{"formula": "tetragonal Ta₂AsPO₁₀", "sg": "P4̄m2", "xc": "DFT (LDA)", "remark": "doubtful: it includes the strain energy of another functional's geometry", "formation energy referenced to the P4/nmm phases of TaPO₅ and TaAsO₅ [meV per atom]": 11.47}